compound & symmetry & system & functional & remark & result \\
\hline
monoclinic Nb2Se & C2/m, no. 12 & (1 0 0) facet, t_film = 6.9 Å & HSE06 & doubtful & DOS near E_F (about ±0.2 eV) 0.486 states/eV per atom \\
Co2ZnSi & - & (110) film, about 11 Å thick (on the ordered crystal's own axes), with Ni for the outermost Co & PBEsol & - & DOS near E_F (about ±0.2 eV) 0.514 states/eV per atom; degree of spin polarisation around E_F -1.65 % \\
CsCl-type LaAg & - & (1 1 0) facet, t_film = 8.0 Å & HSE06 & - & DOS near E_F (about ±0.2 eV) 0.768 states/eV per atom \\
ScPdGa & - & (001) film, about 8 Å thick, with In for the outermost Ga & PBEsol & - & DOS near E_F (about ±0.2 eV) 0.878 states/eV per atom \\